Crystal & Symmetry & System & Theory & Result \\
\hline
CaMnNiGe2 & #119 & - & r²SCAN & density of states at the Fermi level 0.39 per eV per atom \\
K2FeF5·H2O & #15 & - & r2SCAN+U & hole effective mass mh* at 2° from [100] 22 m_e; effective hole mass parallel to b 34 m_e \\
Fr2ZnFe(CN)6 & Fm-3m & 57Fe Mössbauer spectrum & r²SCAN & Fe isomer shift δ (vs. α-Fe) -0.17 mm/s; iron quadrupole splitting Δ 0.00 mm/s \\
RuIrPd2 & #160 & 99Ru Mössbauer spectroscopy & r²SCAN & Ru IS vs. Ru metal -0.10 mm/s; electric quadrupole interaction parameter eQV_zz for ruthenium 0.17 mm/s; Vzz at the Ru nucleus 2.26 ×10²¹ V/m²; ηQ(Ru) 0.00 \\